compound & symmetry & case & functional & remark & result \\
\hline
wurtzite cadmium selenide & P63mc & aluminum atom occupying a cadmium lattice site (AlCd) & r²SCAN+rVV10 & - & aluminum Bader net charge at a total defect charge of +1 2.24 e \\
surface site with coordination number 5 on α-AlF3(01-12) & - & top Al atom (originally bonded to 5 F) carrying 2 CH3 (the surface has 2 F fewer), surface area of 1.92 nm² per cell & r²SCAN+rVV10 & - & Bader atomic charge of Al 2.54 e; total net charge on the ligands (Bader) -1.46 e; distance the Al atom is displaced outwards 1.19 Å; d_min(Al–surface) 1.75 Å; number of bonds anchoring the aluminum atom to the surface that remain 3 \\
Al on Mo's site in a stack of monoclinic HfO2(010) between Mo(110) electrodes with 5.6 more O per nm² & - & in the interfacial atomic layer of the electrode at interface 1, 9 Mo and 2 O nearest neighbours, areal density 9.4×10¹³ cm⁻² & LAK & one site in one model & q_B(Al), the net Bader charge 1.60 e \\
a-Al2O3 surface, F surface density 7.2 nm⁻² & - & top Al atom (originally bonded to 2 O and 2 F) carrying 2 HCOO (the surface has 2 F fewer), surface area of 1.11 nm² per cell & r²SCAN+rVV10 & a state may be metastable; one patch of a glass that a learned potential made; the surface is metastable, as it has a lower form & Bader atomic charge of Al 2.60 e; total net charge on the ligands (Bader) -1.74 e; distance the Al atom is displaced outwards 0.39 Å; d_min(Al–surface) 1.74 Å; number of bonds anchoring the aluminum atom to the surface that remain 2 \\
β-Si3N4 & P63/m & Al on Si's site & r²SCAN & - & aluminum Bader net charge at a total defect charge of 0 2.53 e; aluminum Bader net charge at a total defect charge of -1 2.53 e \\
tungstenite (tungsten disulphide) & P63/mmc & aluminum atom occupying a tungsten lattice site (AlW) & r²SCAN+rVV10 & - & aluminum Bader net charge at a total defect charge of -2 2.40 e; aluminum Bader net charge at a total defect charge of -3 2.40 e \\
monoclinic zirconium oxide & P21/c & aluminum atom occupying a zirconium lattice site (AlZr) & r²SCAN & - & aluminum Bader net charge at a total defect charge of +1 2.60 e; aluminum Bader net charge at a total defect charge of -1 2.59 e \\
Al_Ti substitution in the TiN(001)/amorphous HfO2/TiN(001) sandwich & - & in the interfacial atomic layer of the electrode at interface 1, 5 N and 1 O nearest neighbours, areal density 8.6×10¹³ cm⁻² & LAK & one site in one model & q_B(Al), the net Bader charge 2.56 e \\
Al on Ti's site in a stack of orthorhombic Hf0.5Zr0.5O2 between TiN(111) electrodes & - & in the electrode's outer plane at interface 1, at a site bonded to 3 N + 1 O + 1 Zr, 6.3×10¹³ per cm² & GGA-PBEsol & one site in one model; includes another atom's leaving its site; unstable Bader basins & q_B(Al), the net Bader charge 0.39 e \\
h-boron nitride & - & aluminum at an interstitial site (Al(i)) & r²SCAN+rVV10 & - & aluminum Bader net charge at a total defect charge of +3 2.52 e; aluminum Bader net charge at a total defect charge of +1 0.95 e; aluminum Bader net charge at a total defect charge of 0 0.81 e; aluminum Bader net charge at a total defect charge of -1 1.50 e \\
ferroelectric LiTaO3 & R3c & Al on Li's site & r²SCAN & - & aluminum Bader net charge at a total defect charge of +2 2.60 e \\
rhombohedral antimony tritelluride & R-3m & aluminum atom occupying an antimony lattice site (AlSb) & r²SCAN+rVV10 & - & aluminum Bader net charge at a total defect charge of 0 1.84 e \\
Al on Ru's site in a stack of amorphous HfO2 between Ru(0001) electrodes & - & in the interfacial atomic layer of the electrode at interface 1, 1 Hf and 9 Ru nearest neighbours, areal density 10.5×10¹³ cm⁻² & LAK & one site in one model & q_B(Al), the net Bader charge 1.44 e \\
MgO & Fm-3m & interstitial Al & r²SCAN & - & aluminum Bader net charge at a total defect charge of +3 2.50 e; aluminum Bader net charge at a total defect charge of +2 1.80 e; aluminum Bader net charge at a total defect charge of +1 1.21 e \\
Al on N's site in a stack of monoclinic ZrO2(010) between TiN(001) electrodes with 5.5 more O per nm² & - & 2.0 Å from the outermost electrode plane at interface 1, site bonded to 5 Ti, 9.2×10¹³ cm⁻² & HSE & one site in one model; the defect moves or rebonds away from this site; includes another atom's leaving its site & q_B(Al), the net Bader charge 2.58 e \\
monoclinic HfO2 & P21/c & interstitial Al & r²SCAN & - & aluminum Bader net charge at a total defect charge of +3 2.56 e; aluminum Bader net charge at a total defect charge of +1 1.70 e \\